Calculations on a C atom (bonded to F and 2 C, and to Cu of the surface; one of 2 alike) of intact adsorbed hexafluorobutadiene on pristine copper (111) substrate (adsorption density 1.14 nm⁻²) with r2SCAN on r2SCAN+rVV10 geometries yield a Bader effective charge of carbon in the ground state of 0.57 e, a final-state partial charge on C from Bader analysis, including the charge of the core hole of -0.53 e and an adsorbate's uptake of Bader electrons in response to core ionisation (overstates the charge transfer) of 0.78.
With HSE06 ΔSCF on r2SCAN+rVV10 geometries, we obtain for a C atom (bonded to 2 F and C, and to Al of the surface) of intact adsorbed hexafluorobutadiene on bare (0001) surface of α-Al₂O₃ (adsorption density 0.73 nm⁻²) (remark: not checked against measurements) a C 1s BE shift (reference: C attached to C and 2 F in C₄F₆ vapor) of -3.11 eV.
Calculations on a Zn atom (bonded to 4 O; 3.04 Å from the defect) at an O vacancy (charge 0; the missing O was bonded to 1 In and 3 Zn; nearest metals Zn at 1.7 Å, In at 1.9 Å, Zn at 1.9 Å, Zn at 2.2 Å and Zn at 3.0 Å) in amorphous oxide of In and Zn in the atomic ratio 1:3 with LAK on r2SCAN geometries (remark: such values missed their lab check; a learned potential made the glass; it may ionize in a larger cell; the sign means little, as η is near 1) yield a ⁶⁷Zn quadrupolar coupling constant C_Q of -18.0 MHz.
With PBEsol, we obtain for Pd interstitial migration in monoclinic hafnium oxide (P2₁/c) (path: the lowest for long-range travel within one plane, charge +2) (remark: not checked against measurements) a ΔP_min, lowest principal value of the transition-state elastic dipole tensor less the orientational average of the ground-state one (P > 0 for expansion) of -3.0 eV, a middle principal value of the elastic dipole difference between the transition state and the orientational average of the ground state, positive for expansion of 11.3 eV and a largest principal value of the saddle-point elastic dipole tensor relative to the orientationally averaged ground-state dipole tensor (positive for lattice expansion) of 31.0 eV.
Calculations on the reaction SiH2Cl2(g) → SiHCl2* + H* (dissociative adsorption) at two neighbouring atoms of a step's edge (bare C and bare C) on otherwise H-terminated 4H-SiC(0001) with bilayer steps (2.62 nm² slab cell) with RPBE//r2SCAN+rVV10 (remark: not checked against measurements) yield an adsorption energy before reaction (negative if bound) of 0.18 eV and a product energy referenced to the separated reactants of -2.66 eV.
Calculations on MnP-type PtSi(010) roughened by a half-monolayer strip of its own atoms between two straight steps (step spacing ≈ 11.9 Å, surface cell area 134 Å²) with LAK + Boltzmann transport (remark: the same calculation in r2SCAN missed its lab check on pure metals) yield a surface diffuseness 1 − p (0 = fully specular) of 0.684, a surface-scattering contribution to the resistivity–thickness product per surface, thick-film limit, averaged over current directions of 19.59 μΩ cm nm, a single-surface contribution to Δρ·d in a thick film with [100] current parallel to the steps of 15.91 μΩ cm nm and a surface-induced resistivity increment times thickness, Δρs·d, per surface (thick film, transport along [001], perpendicular to the steps) of 23.27 μΩ cm nm.
With HSE06 on r2SCAN geometries, we obtain for a Ga atom (bonded to 5 O; to 6 O without the defect; 3.65 Å from the defect) at interstitial H (charge -1; as a hydroxyl; nearest metals In at 2.6 Å, In at 2.7 Å, Ga at 2.9 Å, Ga at 3.0 Å and Ga at 3.2 Å) in amorphous oxide of In and Ga in the atomic ratio 1:2 (remark: such values missed their lab check; a learned potential made the glass; metals trap two of the electrons, and in HSE06 such forms are almost never as stable as charge +1; includes a lasting rearrangement of the glass) a quadrupole interaction constant C_Q of the ⁷¹Ga nucleus of -16.6 MHz.
Calculations on the gas-phase reaction Al(C2H5)Cl2 → AlCl2 + C2H5 with r2SCAN-D4//PBE0-D3(BJ) (remark: not checked against measurements) yield a molar enthalpy of reaction at 298 K of 296.3 kJ/mol.
With r2SCAN+rVV10 on rescaled rev-vdW-DF2 geometries, we obtain for Ge-doped Pd(111) (one substitutional dopant, site 4.5 Å below the surface) (remark: the same calculation in rev-vdW-DF2 missed its lab check on pure metals) an E_sub (Ge replacing Pd, solid Ge and Pd as references) of -1.76 eV.
With LAK on r2SCAN geometries, we obtain for an In atom (neighbours O at 2.09, 2.11, 2.17, 2.18 and 2.24 Å; nearest metal Ga at 3.10 Å; 2.15 Å from the defect) at an O vacancy (charge +1; the missing O was bonded to 1 In and 2 Ga; nearest metals Ga at 1.8 Å, Ga at 2.0 Å, In at 2.1 Å, Ga at 3.6 Å and Ga at 3.6 Å) in amorphous oxide of In and Ga in the atomic ratio 1:5 (remark: not checked against measurements; a learned potential made the glass; the isotropic part lacks core polarization; this form is never the stable one in HSE06) a Fermi contact term for ¹¹⁵In of 425 MHz, a ¹¹⁵In HFCC (smallest-magnitude principal component) of 400 MHz, a ¹¹⁵In A-tensor principal value (middle by absolute value) of 403 MHz and a principal hyperfine parameter Aii of ¹¹⁵In (largest in magnitude) of 473 MHz.
With ωB97X-D3(BJ), we obtain for the gas-phase silylation TiI4 + SiH2Cl2 → Ti(SiHCl2)I3 + HI an entropy of activation at 298 K and 1 bar (singlet pathway, from separated reactants) of -142.6 J/(mol K) and a ZPE correction to the singlet barrier height measured from the isolated reactants of -6.0 kJ/mol.
Calculations on low-density amorphous InGaZnO₄ (mass density 5.24 g/cm³) containing an O_i defect (site forming a peroxide in charge state 0, one O bonded to Ga (1.93 Å) and In (2.28 Å), the other to Zn (1.96 Å) and In (2.22 Å)) with HSE06 (remark: a learned potential made the glass; not checked against measurements, and a related check on crystals missed; the RPA puts such levels lower in energy; one site in one model) yield a (0/2-) thermodynamic transition level below the conduction band edge of 0.87 eV.